MgVO3 (space group Cmcm) was studied in HSE06, where its theoretical electronic band gap equals 4.04 eV.